Calculated properties

DFT-r2SCAN gives Ga$_3$As$_3$Te$_4$Se$_2$ (space group P$\bar{1}$, triclinic) an average volume per atom of 24.8 Å³ per atom.
HSE12s gives V$_6$N (space group P$\bar{3}$1m, trigonal) an average volume per atom of 12.1 Å³ per atom.